Calculated properties

* ZnO:Ce with compensating cation vacancies, layered hexagonal with the layers fixed flat, cation-site fractions 4.17% Ce and 4.17% vacant, 0 GPa, Zn₄₄Ce₂O₄₈ quasirandom supercell, single configuration: r2SCAN+rVV10 (remark: not checked against measurements) energy relative to the wurtzite phase 114.4 meV per formula unit
* MoF₅ on Mo(110) with 14.3 preadsorbed Zn atoms per nm², in-plane cell area 1.12 nm²: optB88-vdW//rev-vdW-DF2 (remark: the same calculation in rev-vdW-DF2 missed its lab check on clean surfaces; an adsorbed state may be short-lived; it may split as it lands) change in adsorption energy from the clean surface (positive if weaker) 2.67 eV
* amorphous InGaZnO4 (cooled at 3 K/ps), Zn atom (bonded to 4 O; to 5 O without the defect; 3.60 Å from the defect) at an O vacancy (charge 0; the missing O was bonded to 2 In and 2 Zn; nearest metals In at 1.9 Å, In at 1.9 Å, Zn at 2.2 Å, Zn at 2.3 Å and Ga at 3.4 Å): r2SCAN (remark: such values missed their lab check; a learned potential made the glass) quadrupole coupling C_Q of ⁶⁷Zn 28.7 MHz, field-gradient asymmetry η 0.31
* amorphous Ga₂O₃, O atom (bonded to 3 Ga at 1.88 to 1.89 Å), melt-quench model no. 8, without defects: LAK on r2SCAN geometries (remark: such values missed their lab check; a learned potential made the glass) quadrupole coupling C_Q of ¹⁷O 5.96 MHz
* cubic diamond (C), (Al(C)–Al(C)) defect complex, charge 0, atom: Al with 6 C at 1.84 to 2.33 Å and 1 Al at 2.21 Å, part of the defect: HSE06 ΔSCF on r2SCAN geometries (remark: such values missed their lab check, which had only other elements; one k-point can split like atoms by about 0.3 eV) core-level Al 2p binding-energy shift (relative to Al on C's site at charge -1) 2.24 eV
* pristine copper (111) substrate, surface Cu atom (bonded to 9 Cu, and to 2 C of the adsorbate; 0.1 Å above the adsorbate-free surface's top heavy atom; one of 2 alike) beside intact adsorbed 3-hexyne, adsorption density 0.67 nm⁻²: r2SCAN on r2SCAN+rVV10 geometries Bader charge of Cu (ground state) 0.19 e, Bader charge of Cu (with the core hole, counting its charge) 0.67 e
* a-InZnO (In:Zn = 5:1), O atom (bonded to 3 In; 3.34 Å from the defect) at interstitial H (charge +1; as a hydroxyl; nearest metals In at 2.6 Å, In at 2.7 Å, In at 2.8 Å, In at 2.9 Å and In at 3.0 Å): LAK on r2SCAN geometries (remark: such values missed their lab check; a learned potential made the glass) quadrupole coupling C_Q of ¹⁷O 5.30 MHz
* freestanding (1̄11)-oriented monoclinic Hf₀.₅Zr₀.₅O₂ (P21/c) thin film with a thickness of 6 cation layers, Hf and Zr in alternate planes, 2×1 cell, bare, doped with 1 Si for Hf per 88 Å² cell, dopants in the second cation layer: r2SCAN+rVV10 (remark: not checked against measurements) mean effective coordination number of Si 3.9, mean bond length of Si 1.673 Å, mean Bader charge of Si 3.19 e, mean change in the bond vectors far from the dopants 0.02 Å
* fully NH-covered TiN(111), with NH on the N sites that continue the bulk lattice, Ti atom (in C9H21O3Ti; bonded to 3 O, and to N of the surface) of the adsorbed product of the step N-H* + Ti(OiPr)4 → N-Ti(OiPr)3* + iPrOH, adsorption density 1.08 nm⁻²: RPBE ΔSCF on r2SCAN+rVV10 geometries (remark: its lab check passed, but had no case like this; an idealized termination; its calibration, in a metal, may not carry over; the product may have lower forms; less sure for a transition metal in a compound) core-level Ti 2p3/2 binding energy (from the Fermi level, calibrated to one measured line) 455.98 eV
* anatase TiO₂ supercell of 16 formula units with 1 Lu and 1 Ta substituting for Ti, lowest-energy configuration found, zero stress, space group Pm: r2SCAN+rVV10 (remark: not checked against measurements) effective coordination number of Lu 5.8, largest displacement of Lu from its ideal site 0.01 Å, mean bond length of Ta 1.961 Å, shortest bond of Ta 1.898 Å, effective coordination number of Ta 5.8, largest displacement of Ta from its ideal site 0.06 Å
* hydroxylated monoclinic HfO₂(001) surface (7.6 bridging OH/nm²), surface Hf atom (bonded to 7 O; 1.3 Å below the adsorbate-free surface's top heavy atom) beside reacted XeF2 (split into Xe (with no bond to the surface) and 2 × F (on Hf)), adsorption density 0.95 nm⁻²: r2SCAN+rVV10 (remark: other products may be lower) shortest bond length Hf-O 2.02 Å, longest bond length Hf-O 2.34 Å
* a-InGaZnO (In:Ga:Zn = 4:1:1), In atom (bonded to 5 O; 3.44 Å from the defect) at interstitial H (charge +1; as a hydroxyl; nearest metals Zn at 2.3 Å, Ga at 2.5 Å, In at 2.6 Å, In at 3.4 Å and In at 3.4 Å): r2SCAN (remark: not checked against measurements; a learned potential made the glass; includes a lasting rearrangement of the glass; without the cell's charged background, about 0.2 eV higher per unit of positive charge; with the core hole its sign may differ) initial-state In 1s binding-energy shift (relative to its element's mean in the defect-free film) 0.21 eV, initial-state In 1s binding-energy shift (relative to the same atom without the defect) 0.18 eV
* NiCl₂ on the Ni/Si-terminated (111) surface of NiSi at an initial CH₃ coverage of 5.2 nm⁻², in-plane cell area 1.16 nm²: rev-vdW-DF2 (remark: this method missed its lab check on clean surfaces; the layer rearranges into a higher form than its reference, and a lower one may exist; it may split as it lands) adsorption energy (negative if bound) -3.24 eV, change in adsorption energy from the clean surface (positive if weaker) 0.90 eV
* HfF₄ (100) surface, ligand transfer F* + HI → I* + HF, which hands I to a top Hf atom (originally bonded to 6 F), surface area of 1.52 nm² per cell: ωB97M-V//r2SCAN+rVV10 (remark: not checked against measurements) adsorption energy before reaction (negative if bound) -0.66 eV, reaction energy (from the separated reactants to the separated products) 0.38 eV, reaction energy (from the separated reactants to the adsorbed products, before desorption) -0.11 eV, desorption energy of the gaseous product 0.49 eV
* TaSi₂ (P6₂22), free-standing (0001) nanofilm (thickness 0.87 nm), number of atomic layers: 4, T: 300 K, transport axis: [101̄0]: r2SCAN (remark: not checked against measurements) ballistic conductance per width 5.85 G₀/nm, ballistic conductance per cross-sectional area 0.518 ×10¹⁵ S/m², ratio to the bulk's ballistic conductance per area 1.46, ratio to the bulk's conductivity (at the same constant relaxation time) 1.16
* the intermediate in the aqueous oxidation of the Si-As bond of SiF3-AsH2 (a cluster model of arsenic-doped silicon) by H2O2, 3 further explicit waters, etchant at 1 mol/L, multistep oxidation; at this point: adduct: B3LYP-D4/C-PCM Si-As distance (bond to the leaving group) 2.393 Å, Si-O distance (new bond) 1.801 Å, angle between the new bond and the bond to the leaving group 87 degrees
* clean tantalum (110) surface, reaction OMe* → H2C=O* + H* (ligand's decomposition on a metal; following MeOH → OMe* + H), A = 1.23 nm² per surface cell: r2SCAN+rVV10 activation barrier 0.80 eV, reverse barrier 1.21 eV
* nitrogen vacancy with an added fluorine atom near the interface of SiO₂ deposited on the polar faces of GaN, 1.3 Å into the GaN from its (0001) gallium-face interface with SiO₂ (interface 1): HSE06 (remark: one site in one model; the defect moves or rebonds away from this site; includes a wider rearrangement of the stack; a lower state of another sort isn't counted; its rebonding leaves an atom further out short of a bond; not checked against measurements) binding energy (positive if bound) relative to a free F atom (Fermi level at the VBM of GaN) 2.44 eV, binding energy (positive if bound) relative to a free F atom (Fermi level at mid-gap of GaN) 4.05 eV
* aqueous half-reaction [TiOCl(H2O)4]⁺ + e⁻ ⇌ [TiCl(OH)2(H2O)3]: r2SCAN-D4/SMD//B3LYP-D4 with no outer waters and a literature proton hydration energy (remark: the same calculation in ωB97M-V/SMD missed its lab check; the method's mean absolute error on like measurements is 0.26 V) standard reduction potential vs SHE -0.63 V
* a-GaZnO (Ga:Zn = 1:2), Zn atom (bonded to 4 O; 3.67 Å from the defect) at an O vacancy with one H 3.9 Å away (charge -1; as H on metal; the missing O was bonded to 4 Zn; the metals nearest to the vacant site are Zn at 1.6 Å, Zn at 1.8 Å, Zn at 1.9 Å, Zn at 2.1 Å and Zn at 2.9 Å): r2SCAN (remark: such values missed their lab check; a learned potential made the glass; it may ionize in a larger cell; metals trap two of the electrons, and in HSE06 such forms are almost never as stable as charge +1) quadrupole coupling C_Q of ⁶⁷Zn 14.5 MHz, field-gradient asymmetry η 0.52
* rhombohedral AlLaO₃ (R3̄c), Sc(Al), spin magnetic moments of 1 and 0 μB in charge states +1 and 0, respectively: DD-r2SCAN transition level above valence band (+1/0) 0.54 eV, transition level below conduction band (+1/0) 5.70 eV
* GaN(0001) with every outermost Ga singly capped (NH₂:NH₃ = 3:1), following NH₂ → Br ligand exchange at 5.7 nm⁻², surface area of 1.05 nm² per cell: RPBE//r2SCAN+rVV10 (remark: a rebuilt layer, which a real surface needn't reach; the polar slab has an unscreened field) shift of the vacuum level from the unmodified surface (against the potential deep in the slab) 1.74 eV
* a-InGaO (In:Ga = 2:1), O atom (neighbours Ga at 1.83 Å (which has 4 O), In at 2.12 Å (6 O), In at 2.18 Å (6 O)), no defects, quench #1, broadening = 1 eV, energy calibrated to expt. ZnO peak: r2SCAN with half a core hole (remark: not checked against measurements; a learned potential made the glass) peak cross-section of the O K-edge absorption (1st of 3 peaks) 0.83 Mb, peak cross-section of the O K-edge absorption (2nd of 3 peaks) 1.13 Mb, peak cross-section of the O K-edge absorption (3rd of 3 peaks) 0.92 Mb
* gas-phase Rh(Me-amd)(CO)₂ + NH₂ -> Rh(CH₃NC(CH₂)NCH₃)(CO)₂ + NH₃, Me-amd: N,N'-dimethylacetamidinate: ωB97X-D3(BJ) Hirshfeld charge on the Rh in the first product 0.22 e, N-H distance (new bond in the second product) 1.01 Å, N-H Mayer bond order (new bond in the second product) 1.00, Hirshfeld charge on the N in the second product -0.33 e